With RPA@r²SCAN, we obtain for niobium rhodium silicide (NbRhSi) in F$\bar{4}$3m a formation energy of -0.63 eV/atom.
With PBEsol+DMFT, we obtain for the Mn-Co-In-Ga compound Mn$_{2}$Co$_{4}$In$_{3}$Ga$_{3}$ in I4/mmm a largest lasting moment of a d shell in the paramagnet of 2.868 μB and a largest instantaneous moment of a d shell of 3.178 μB.
With GGA-PBEsol, we obtain for lithium copper gallium selenide (LiCuGa$_{2}$Se$_{4}$) in I$\bar{4}$2m (uniaxial strain ε = -0.5% along [100]) a calculated smallest direct gap of 0.515 eV.
Calculations on Mn$_{4}$Al$_{4}$SiGe$_{3}$ in I4mm with r²SCAN yield a density of states within about 0.4 eV of the Fermi level of 0.330 states/eV per atom, a spin polarisation near the Fermi level of 32.12 %, a highest zone-centre vibration of the computed cell of 399.9 cm⁻¹, a largest spin moment on one atom of 2.515 μB and an energy of mixing from MnAlGe and MnAlSi in the P4/nmm structure of 3.048 meV/atom.
Calculations on the Al-La-Sn compound AlLaSn in I4/mmm with SCAN (remark: doubtful: it includes the strain energy of another functional's geometry) yield a formation energy of -0.63 eV/atom.
Calculations on ordered Mg$_{0.25}$Hg$_{0.75}$Se in P$\bar{4}$3m with r²SCAN (remark: doubtful: the gap is so narrow that the bands may be inverted) yield an electron effective mass of 0.03 m_e.
With r²SCAN, we obtain for rubidium thorium gold selenide (Rb$_{2}$ThAu$_{2}$Se$_{4}$) in C2/m a formation energy of -1.22 eV/atom.
Calculations on SrGeSSe in P4/mmm with GGA-PBEsol yield an electron effective mass of 0.16 m_e.
Calculations on kesterite Ag$_{2}$ZnSnTe$_{4}$ (+0.75% equibiaxial strain in (001)) with r²SCAN yield a lattice constant a of 6.477 Å, a lattice constant c of 12.33 Å, a density of 5.842 g/cm³, a mean distance to the nearest neighbour of 2.708 Å, a shortest distance from Te to its first shell of neighbours of 2.655 Å and a longest distance from Te to its first shell of neighbours of 2.806 Å.
With r²SCAN+D3(BJ), we obtain for HfZr$_{2}$Se$_{3}$Te$_{3}$ in P3m1 (under an applied pressure of 4.5 GPa) (remark: without LO-TO splitting) a highest zone-center phonon of 261 cm-1.
Calculations on ordered Ge$_{0.5}$Si$_{1.5}$C$_{3}$ in Cm (under an applied pressure of 15 GPa) with HSEsol yield a density of states within about 0.2 eV of the Fermi level of 0.105 states/eV per atom.
With rev-vdW-DF2, we obtain for gallium rhodium fluoride (GaRhF$_{6}$) in R$\bar{3}$ a formation energy of -2.05 eV/atom.
With r²SCAN, we obtain for the Pt-In compound PtIn$_{6}$ in P4/mmm (remark: doubtful) a density of states within about 0.2 eV of the Fermi level of 0.447 states/eV per atom.
Calculations on strontium titanium carbide (SrTi$_{2}$C$_{2}$) in I4/mmm with GGA-PBEsol yield an elastic constant C33 of 136.5 GPa, an elastic constant C44 of 2.02 GPa and a Poisson's ratio (Hill average) of 0.358.
With r²SCAN, we obtain for indium scandium oxide (InScO$_{3}$) in R3c an electron effective mass of 0.40 m_e.
With DFT-LDA, we obtain for the Sc-Co-Ni compound Sc$_{5}$Co$_{4}$Ni in P4/mmm (uniaxial strain ε = +1.6% along [100]) a density of states within about 0.2 eV of the Fermi level of 0.677 states/eV per atom and a largest spin moment on one atom of 0.039 μB.
With GGA-PBEsol, we obtain for the La-Pd-Au compound LaPd$_{2}$Au in R$\bar{3}$m a lowest optical phonon at the zone centre (negative if imaginary) of 45.73 cm⁻¹, a resistivity from phonons at 300 K (in the basal plane) of 15.44 μΩ cm, a resistivity from phonons at 300 K (along c) of 44.93 μΩ cm, an electron-phonon coupling constant λ of 0.385 and an electrons' mean free path at 300 K of 7.376 nm.
With r²SCAN+rVV10, we obtain for Fe$_{3}$Ni$_{3}$Sb$_{2}$As in P$\bar{6}$ (remark: not the ground state; doubtful: it includes the strain energy of another functional's geometry) an energy of mixing from FeNiAs and FeNiSb in the P-62m structure of -31.61 meV/atom.
Calculations on hexagonal La$_{2}$O$_{3}$ (uniaxial strain ε = +1.5% along [11$\bar{2}$0]) with r²SCAN yield a static dielectric constant of 26.5. In experiments on unstrained La2O3 (hexagonal, P-3m1), the static permittivity is 30.
With MACE-MPA-0 (machine-learned potential), we obtain for Sr2NiAu3Zn4 in Amm2 a bulk modulus of 60 GPa.
Calculations on SiTe$_{2}$ in I$\bar{4}$2d with r²SCAN yield a calculated smallest direct gap of 1.793 eV.
With HSE, we obtain for the Ni-Cu compound NiCu$_{2}$ in P$\bar{3}$m1 (uniaxial strain ε = +1.5% along [11$\bar{2}$0]) a calculated band gap of 0.00 eV.
With r²SCAN, we obtain for AuPd2Sn2Sb in R-3m (on the lattice of AuIn2Sn2Sb) a mean distance to the nearest neighbour of 2.648 Å and a mean distance from the Pd site to its 8 nearest neighbours of 3.196 Å.
With PBEsol+DMFT, we obtain for ScV2N3 in Immm a largest lasting moment of a d shell in the paramagnet of 0.525 μB, a largest instantaneous moment of a d shell of 1.807 μB and a mass enhancement of the quasiparticles of 1.667.